{"compound": "Ca₂I₅SSb", "space_group": "C2/m, no. 12", "method": "r²SCAN+rVV10", "density [g/cm³]": 4.22, "cohesive energy [eV/atom]": 3.28}
{"compound": "TaCrSi", "space_group": "Pnma", "system": "no spin", "method": "DFT-r2SCAN", "formation energy [eV per atom]": -0.39}
{"compound": "AcAg₂BS₄", "space_group": "I-42m, no. 121", "method": "r²SCAN, under hydrostatic pressure", "bulk modulus under hydrostatic pressure [GPa]": 75}
{"compound": "LiAlTe₂ (lithium aluminum ditelluride)", "space_group": "R3m, no. 160", "method": "DFT-HSE06", "calculated band gap [eV]": 1.10}